| formula | case | method | remark | Fermi-referenced Rh 3d5/2 XPS binding energy calibrated to a single measured peak [eV] | Rh 3d5/2 BE shift from the substrate signal [eV] | initial-state term of ΔE$_B$(Rh 3d5/2) relative to the substrate line [eV] | ΔBE_final(Rh 3d5/2) vs. substrate peak [eV] |
|---|---|---|---|---|---|---|---|
| clean (111) surface of rhodium | surface Rh atom (bonded to 9 Rh, and to Ga of the adsorbate; level with the adsorbate-free surface's top heavy atom; one of 2 alike) beside reacted GaMe3 (split into CH3Ga (on Rh) and 2 × CH3 (on Rh)), adsorbed at an areal density of 1.01/nm² | r²SCAN ΔSCF on r²SCAN+rVV10 geometries | its lab check passed, but had no case like this; other products may be lower | 306.81 | -0.41 | -0.55 | 0.14 |